| Compound | Space group | Case | Method | Remark | Result |
|---|---|---|---|---|---|
| gaseous GaBrI | - | name: bromoiodogallium | ωB97X-D3(BJ) | - | Hirshfeld charge on the Ga atom 0.32 e; Hirshfeld charge on the Br atom -0.19 e; Hirshfeld charge on the I atom -0.13 e; Hirshfeld spin population on the Ga atom 0.61; Hirshfeld spin population on the Br atom 0.16; Hirshfeld spin population on the I atom 0.23 |
| surface reaction hfac(ads) + CH$_{3}$OH(ads) → Hhfac(ads) + CH$_{3}$O(ads) on Ru(0001) | - | Hhfac: hexafluoroacetylacetone (enol), hfac: hexafluoroacetylacetonate | optB88-vdW//rev-vdW-DF2 | not checked against measurements | reaction energy (each species adsorbed separately) -0.22 eV |
| elementary step H$_{2}$* + Br* → HBr* + H* on Al$_{3}$Ta(110) with Al termination | - | - | rev-vdW-DF2 | this method missed its lab check | activation barrier from the separately adsorbed reactants 1.58 eV |
| overall reaction Rh(CH$_{2}$CHCH$_{2}$)(CO)$_{2}$ (g) + 4 O$_{2}$ (g) → Rh (s) + 5 CO$_{2}$ (g) + 5/2 H$_{2}$ (g) | - | - | ωB97M-V with measured sublimation enthalpies | this method missed its lab check | reaction enthalpy at 298 K -18.29 eV |
| otherwise H-terminated Si(111) | - | band of the Si-Si stretch of SiH bonded to two Cl and Si (mixed with the motion of the slab's own bonds; symmetric Si-Cl stretch of Cl bonded to Si; one mode per cell) at the reacting site after the step SiH2Cl2(g) → SiHCl2* + H* (at two neighbouring top atoms (bare Si and bare Si)), cell area 1.2 nm² | DFT-PBEsol | the product may have lower forms; less sure, as it couples to atoms that were held | harmonic wavenumber 419 cm-1 |
| SrGaSn | P63/mmc | r2SCAN structure | r2SCAN + Boltzmann transport with a constant mean free path | this method missed its lab check; so anisotropic that a polycrystal's value can lie far from the mean | apparent carrier density from the size of the mean Hall coefficient at 295 K 0.329 ×10²² cm⁻³; Hall mobility at 295 K per nm of mean free path 2.77 cm²/(V s) |
| Co$_{6}$HfGe$_{6}$ | P6/mmm, no. 191 | at the r2SCAN equilibrium geometry | HSE06 + Boltzmann transport with a constant mean free path | the same calculation in r2SCAN missed its lab check; so anisotropic that a polycrystal's value can lie far from the mean | ordinary weak-field Hall coefficient at 295 K (negative if electron-like) (field along a) 0.307 ×10⁻¹⁰ m³/C; ordinary weak-field Hall coefficient at 295 K (negative if electron-like) (field along c) 4.78 ×10⁻¹⁰ m³/C; ordinary weak-field Hall coefficient at 295 K (negative if electron-like) (averaged over directions) 1.80 ×10⁻¹⁰ m³/C |
| 2-atom tungsten nucleus on α-cristobalite SiO$_{2}$(101) bearing 4.9 single (non-geminal) silanols per nm² | - | without surface reaction | HSE06+D3(BJ)//r2SCAN+rVV10 | the same calculation in r2SCAN+rVV10 missed its lab check; may include a change of the surface itself; rests on an intact structure that is metastable against reacting with the surface | energy of the heaped or upright form less the flat-lying form -0.26 eV |
| HfI4 adsorbed on bare Ge(100), with buckled dimers (p(2×2)) | - | coverage 0.78 per nm², intact | RPBE-D3//r2SCAN+rVV10 | the same calculation in r2SCAN+rVV10 missed its lab check | adsorption energy (negative if bound) -1.56 eV |
| decomposition of surface-bound RuO(OH) to RuO* and OH* on Ru/Si-terminated CsCl-type RuSi (110) | - | - | optB88-vdW//rev-vdW-DF2 | the same calculation in rev-vdW-DF2 missed its lab check | activation barrier from the adsorbed reactant 0.66 eV |
| a-InGaZnO (In:Ga:Zn = 4:2:3) | - | O atom (bonded to 1 In and 3 Zn; 3.00 Å from the defect) at interstitial H (charge -1; as H on metal; nearest metals In at 1.8 Å, Zn at 1.8 Å, Ga at 2.8 Å, In at 2.9 Å and Zn at 3.0 Å) | HSE06 on r2SCAN geometries | such values missed their lab check; a learned potential made the glass; usually not the lowest form at this charge | quadrupole coupling C_Q of ¹⁷O -2.30 MHz |
| gas-phase reaction ReBr2 → ReBr + Br | - | - | a collision-limit estimate on ωB97M(2)//PBE0-D3(BJ) | not checked against measurements; a ground state's spin is unsure | log10 of an upper bound on the high-pressure rate constant in s⁻¹ (200 °C) -28.2; log10 of an upper bound on the high-pressure rate constant in s⁻¹ (300 °C) -20.4; log10 of an upper bound on the high-pressure rate constant in s⁻¹ (400 °C) -14.9 |